- zinc-blende CdTe (No. 216), Cl_Te–P_Te center, q = 0, point group Cs: PBEsol at r²SCAN's lattice mean bond length d_P–Cd from the defect P to its 4 nearest Cd atoms (64-atom host supercell, 1×1×1 k-mesh) 2.509 angstrom, mean bond length d_Cl–Cd from the defect Cl to its 3 nearest Cd atoms (64-atom host supercell, 1×1×1 k-mesh) 2.777 angstrom